Simulation summary

P on Si's site with added H near the interface of SiO2 on Si(001), 3.7 Å into the Si from interface 1 by HISS (remark: one site in one model; a metastable level in HSE06; its depth differs with its charge; the same calculation in HSE06 missed its lab check) -> +2/+1 CTL with respect to the VBM of Si 0.37 eV, +1/0 CTL with respect to the VBM of Si 0.41 eV